{"compound": "Ag2Zn8Ga", "space_group": "C2/m, No. 12", "method": "HSE06", "remark": "doubtful: it includes the strain energy of another functional's geometry", "ΔH_f [eV atom⁻¹]": 0.01}
{"compound": "Sc7Te", "space_group": "Cmcm, No. 63", "system": "P on the Te site, sublattice concentration 1/4", "method": "SevenNet-l3i5 (machine-learned potential)", "substitution energy [eV]": -0.79}
{"compound": "Sc5AsSe5", "space_group": "C2/m", "system": "(100) surface, 5.7 Å film", "method": "r2SCAN+D3(BJ)-ATM+SOC", "DOS within ~0.2 eV of E_F [states/eV per atom]": 0.413}
{"compound": "BaAu3Ge", "space_group": "C2/m, No. 12", "system": "Al on the Ge site, sublattice concentration 1/6", "method": "SG4", "DOS within ~0.4 eV of E_F [states/eV per atom]": 0.379}
{"compound": "SrIn4Ga3", "space_group": "P4/mmm, No. 123", "system": "Li on the Ga site (5-fold site), sublattice concentration 1/12", "method": "HSE06", "DOS within ~0.4 eV of E_F [states/eV per atom]": 0.287}
{"compound": "Sc2Ru3Al(100)", "space_group": "Cmmm, No. 65", "system": "10.8 Å slab", "method": "LDA", "remark": "doubtful: it includes the strain energy of another functional's geometry", "specific surface energy [J/m²]": 2.38}
{"compound": "ScInMn2O6", "space_group": "R3, No. 146", "system": "Ge on the In site, sublattice concentration 1/4", "method": "PBEsol", "substitution energy [eV]": 0.71}
{"compound": "SnBiSbTe4", "space_group": "P2/m", "system": "sheet, 2 layers", "method": "LDA", "CBM depth below vacuum [eV]": 4.35}